Computed values

LiCdSeCl (space group R3m)
functional: HSE
calculated smallest direct gap: 2.546 eV

YRu (space group Pm-3m)
functional: rev-vdW-DF2
elastic constant C44: 40.46 GPa
Poisson's ratio (Hill average): 0.314
longitudinal speed of sound in a polycrystal: 4.800 km/s
transverse speed of sound in a polycrystal: 2.497 km/s
elastic Debye temperature: 310.3 K

CaSb2SnO6 (space group R3)
functional: r²SCANh
calculated smallest direct gap: 4.310 eV

Pb2Sn4TeSe5 (space group C2)
functional: r²SCAN
remark: doubtful: the cells may differ in a second way, such as a distortion that only some of them made, so their differences needn't come from the stated change
energy of mixing from PbSn2Te3 and PbSn2Se3 in the Immm structure: 5.247 meV/atom

Cu3BiTe4 (space group C2/m)
functional: r²SCAN
energy of formation: -0.01 eV/atom

CuNiZn2 (space group P4/mmm)
functional: r²SCAN
energy of formation: -0.17 eV/atom

CaInFeF6 (space group P3m1)
functional: GGA-PBEsol
volume: 13.9 Å³/atom

HT-TiPtGe
functional: GGA-PBEsol
volume: 15.3 Å³/atom